Computed values

lutetium tantalate (LuTaO$_{4}$) in I4$_{1}$/amd
functional: r2SCAN
density: 8.26 g/cm³
cohesive energy: 7.31 eV/atom
measured: LuTaO4 (phase not stated): density = 9.75 g/cm³

N$_{2}$SrZr in R$\bar{3}$m
functional: PBE
density: 5.84 g/cm³
cohesive energy: 5.90 eV/atom

Sb$_{3}$SiTi$_{3}$Zr$_{2}$ in P6$_{3}$/mcm
functional: r2SCAN+rVV10
density: 6.99 g/cm³
energy above competing phases: 94 meV/atom
cohesive energy: 5.13 eV/atom
states at Fermi level: 0.50 per eV per atom

LiNi2Al in Fm-3m
functional: r2SCAN
density: 5.64 g/cm³
energy above competing phases: 20 meV/atom
cohesive energy: 3.98 eV/atom
states at Fermi level: 0.34 per eV per atom